First-principles data

Ta$_{3}$CN$_{2}$ in Pmm2, [100] axis strained uniaxially by -2.4% / PBEsol / volume per atom: 11.3 Å^3/atom
NaSr$_{2}$OsS$_{6}$ in Fm-3m / optB86b-vdW / N(E) within ~0.2 eV of E$_{F}$: 0.897 states/eV per atom